1. Y4InTe3 (Cmmm, No. 65): r²SCAN+rVV10 mean interband contribution to Im ε between 800 and 2500 nm 14.8, average C_abs/V of a small sphere in water (λ = 700–1350 nm) 10.0 μm² per μm³, average C_abs/V of a small sphere in water (λ = 400–700 nm) 20.3 μm² per μm³
2. NbReSi (Ima2): r2SCAN mean interband contribution to Im ε between 800 and 2500 nm 33.3, average C_abs/V of a small sphere in water (λ = 700–1350 nm) 3.13 μm² per μm³, average C_abs/V of a small sphere in water (λ = 400–700 nm) 8.0 μm² per μm³
3. Sc2FeSi2 (C2/m, No. 12): r2SCAN mean interband contribution to Im ε between 800 and 2500 nm 32.5, average C_abs/V of a small sphere in water (λ = 700–1350 nm) 5.0 μm² per μm³, average C_abs/V of a small sphere in water (λ = 400–700 nm) 15.7 μm² per μm³
4. Tb3Pt4Ga7 (C2/m, No. 12): r2SCAN mean interband contribution to Im ε between 800 and 2500 nm 48.8, average C_abs/V of a small sphere in water (λ = 700–1350 nm) 4.1 μm² per μm³, average C_abs/V of a small sphere in water (λ = 400–700 nm) 17.7 μm² per μm³
5. ZrTa5C6 (C2/m, No. 12): r2SCAN mean interband contribution to Im ε between 800 and 2500 nm 14.5, average C_abs/V of a small sphere in water (λ = 700–1350 nm) 4.7 μm² per μm³, average C_abs/V of a small sphere in water (λ = 400–700 nm) 27.4 μm² per μm³
6. ScFeAl (Cmcm, No. 63): r2SCAN mean interband contribution to Im ε between 800 and 2500 nm 36.9, average C_abs/V of a small sphere in water (λ = 700–1350 nm) 5.7 μm² per μm³, average C_abs/V of a small sphere in water (λ = 400–700 nm) 20.1 μm² per μm³
7. Re4As5S4 (F-43m, No. 216): r2SCAN mean interband contribution to Im ε between 800 and 2500 nm 6.1, average C_abs/V of a small sphere in water (λ = 700–1350 nm) 2.0 μm² per μm³, average C_abs/V of a small sphere in water (λ = 400–700 nm) 7.2 μm² per μm³
8. perovskite CaRhO3 (Pnma): r2SCAN mean interband contribution to Im ε between 800 and 2500 nm 6.0, average C_abs/V of a small sphere in water (λ = 700–1350 nm) 4.8 μm² per μm³, average C_abs/V of a small sphere in water (λ = 400–700 nm) 19.8 μm² per μm³
9. BaGaBi2 (Cmcm, No. 63): r2SCAN mean interband contribution to Im ε between 800 and 2500 nm 16.3, average C_abs/V of a small sphere in water (λ = 700–1350 nm) 8.8 μm² per μm³, average C_abs/V of a small sphere in water (λ = 400–700 nm) 17.0 μm² per μm³
10. Zr4Zn2O (Fd-3m, No. 227): r2SCAN mean interband contribution to Im ε between 800 and 2500 nm 34.7, average C_abs/V of a small sphere in water (λ = 700–1350 nm) 4.5 μm² per μm³, average C_abs/V of a small sphere in water (λ = 400–700 nm) 13.6 μm² per μm³
11. Ti3Au (Cmcm, No. 63): r2SCAN mean interband contribution to Im ε between 800 and 2500 nm 42.7, average C_abs/V of a small sphere in water (λ = 700–1350 nm) 4.2 μm² per μm³, average C_abs/V of a small sphere in water (λ = 400–700 nm) 13.6 μm² per μm³
12. YIn2Sn (P4/mmm): r2SCAN mean interband contribution to Im ε between 800 and 2500 nm 45.1, average C_abs/V of a small sphere in water (λ = 700–1350 nm) 3.5 μm² per μm³, average C_abs/V of a small sphere in water (λ = 400–700 nm) 12.5 μm² per μm³
13. Sr2PdGa (R3m): r2SCAN mean interband contribution to Im ε between 800 and 2500 nm 24.2, average C_abs/V of a small sphere in water (λ = 700–1350 nm) 9.0 μm² per μm³, average C_abs/V of a small sphere in water (λ = 400–700 nm) 50.1 μm² per μm³
14. Zr3GeO (Cmcm, No. 63): r2SCAN mean interband contribution to Im ε between 800 and 2500 nm 35.5, average C_abs/V of a small sphere in water (λ = 700–1350 nm) 5.6 μm² per μm³, average C_abs/V of a small sphere in water (λ = 400–700 nm) 15.9 μm² per μm³
15. delta-Sb2Te: r²SCAN+D4 mean interband contribution to Im ε between 800 and 2500 nm 43.4
16. NbSe5 (Cmcm, No. 63): r2SCAN mean interband contribution to Im ε between 800 and 2500 nm 20.7, average C_abs/V of a small sphere in water (λ = 700–1350 nm) 5.6 μm² per μm³, average C_abs/V of a small sphere in water (λ = 400–700 nm) 16.6 μm² per μm³
17. Pd7Se4 (P21212, No. 18): r2SCAN mean interband contribution to Im ε between 800 and 2500 nm 44.4, average C_abs/V of a small sphere in water (λ = 700–1350 nm) 5.2 μm² per μm³, average C_abs/V of a small sphere in water (λ = 400–700 nm) 22.2 μm² per μm³
18. YCu2Si2 (I4/mmm): r²SCAN+rVV10 mean interband contribution to Im ε between 800 and 2500 nm 19.3, average C_abs/V of a small sphere in water (λ = 700–1350 nm) 6.3 μm² per μm³, average C_abs/V of a small sphere in water (λ = 400–700 nm) 14.8 μm² per μm³
19. Rh2HfSi (Cmcm, No. 63): r2SCAN mean interband contribution to Im ε between 800 and 2500 nm 23.5, average C_abs/V of a small sphere in water (λ = 700–1350 nm) 4.4 μm² per μm³, average C_abs/V of a small sphere in water (λ = 400–700 nm) 12.5 μm² per μm³
20. Mn3Pd7 (C2/m, No. 12): r²SCAN+rVV10 mean interband contribution to Im ε between 800 and 2500 nm 46.7, average C_abs/V of a small sphere in water (λ = 700–1350 nm) 4.9 μm² per μm³, average C_abs/V of a small sphere in water (λ = 400–700 nm) 13.4 μm² per μm³
21. ZrMo7 (P4/mmm, No. 123): r2SCAN mean interband contribution to Im ε between 800 and 2500 nm 42.5, average C_abs/V of a small sphere in water (λ = 700–1350 nm) 3.6 μm² per μm³, average C_abs/V of a small sphere in water (λ = 400–700 nm) 9.8 μm² per μm³
22. Sr3Pd2P3 (Cmcm, No. 63): r2SCAN mean interband contribution to Im ε between 800 and 2500 nm 5.2, average C_abs/V of a small sphere in water (λ = 700–1350 nm) 6.9 μm² per μm³, average C_abs/V of a small sphere in water (λ = 400–700 nm) 13.0 μm² per μm³
23. Zr2Te3 (P-31c): r2SCAN mean interband contribution to Im ε between 800 and 2500 nm 18.6, average C_abs/V of a small sphere in water (λ = 700–1350 nm) 8.6 μm² per μm³, average C_abs/V of a small sphere in water (λ = 400–700 nm) 15.4 μm² per μm³
24. Sc4BSe3 (R-3m, No. 166): r2SCAN mean interband contribution to Im ε between 800 and 2500 nm 22.8, average C_abs/V of a small sphere in water (λ = 700–1350 nm) 9.5 μm² per μm³, average C_abs/V of a small sphere in water (λ = 400–700 nm) 24.7 μm² per μm³